Simulation summary

## double perovskite Ba<sub>2</sub>InTaO<sub>6</sub>
r2SCAN+U ΔSCF, scaled to measurement results
estimated energy of Eu²⁺'s lowest 4f-5d absorption: 3.32 eV

## orthorhombic CsCaThF<sub>7</sub> [Amm2, No. 38]
r2SCAN+U ΔSCF estimate, scaled to measurement results
estimated energy of Eu²⁺'s lowest 4f-5d absorption: 3.12 eV

## fluorite CaF<sub>2</sub>
r2SCAN+U ΔSCF, scaled to measurement results
estimated energy of Eu²⁺'s lowest 4f-5d absorption: 2.97 eV